Calculated properties

Pd4Au4Ag, (100) surface slab, about 8 Å thick (on the ordered crystal's own axes), with Li for the outermost Au by PBEsol → average nearest-neighbor distance 2.629 Å, thickness t measured between outermost atomic centres 6.829 Å, nearest-neighbor distance between a substituted site and the rest of the film 2.527 Å
(110)-oriented tetragonal Nb5In surface [P4/mmm, tetragonal], 9.6 Å film by r2SCAN → average nearest-neighbor distance 2.755 Å, film thickness (nucleus to nucleus) 8.141 Å, smallest interatomic separation 2.642 Å
(010)-oriented monoclinic Fe2Co2Al7 surface [C2/m, monoclinic], 11.1 Å film by PBEsol → average nearest-neighbor distance 2.364 Å, film thickness (nucleus to nucleus) 10.11 Å, smallest interatomic separation 2.279 Å
HgPbO3 [R-3], (11-20) surface, 8.7 Å film by r2SCAN → average nearest-neighbor distance 2.121 Å, film thickness (nucleus to nucleus) 8.131 Å, smallest interatomic separation 2.001 Å
(110)-oriented tetragonal CuInSn2 surface [P4/mmm, tetragonal], 6.8 Å film by r2SCAN → average nearest-neighbor distance 2.854 Å, film thickness (nucleus to nucleus) 4.937 Å, smallest interatomic separation 2.618 Å
(101)-oriented tetragonal Rb2TeBr6 surface [I4/m, tetragonal], 6.2 Å film by HSE06 → average nearest-neighbor distance 2.896 Å, film thickness (nucleus to nucleus) 3.156 Å, smallest interatomic separation 2.705 Å
(100)-oriented tetragonal FePt3 surface [I4/mmm, tetragonal], 7.7 Å film by r2SCAN → average nearest-neighbor distance 2.644 Å, film thickness (nucleus to nucleus) 5.864 Å, smallest interatomic separation 2.620 Å
(110)-oriented orthorhombic CoNiSi surface [Pnma, orthorhombic], 5.9 Å film by r2SCAN → average nearest-neighbor distance 2.278 Å, film thickness (nucleus to nucleus) 5.129 Å, smallest interatomic separation 2.223 Å